Compound  Space group  Functional  Result  lab value
zinc-blende CdSe  -  r2SCAN+rVV10  shear modulus G 14.4 GPa; tensile modulus 39.8 GPa; Poisson ratio (ν) 0.38; crystallographic density Dx 5.60 g/cc; B 54.0 GPa; universal elastic anisotropy index 1.3  density 5.655 g/cm³ (zincblende, 300 K); CdSe (F-43m): Young's modulus 53 GPa (film, on GaSb (211)B substrate, nanoindentation); CdSe (P63mc): shear modulus 15.3 GPa, Poisson's ratio 0.37, bulk modulus 53.2 GPa (ultrasonics)
RbAsP2O8  P-3  r²SCAN  mh* (ab plane) 4.4 mₑ; c-axis hole effective mass 2.4 mₑ  -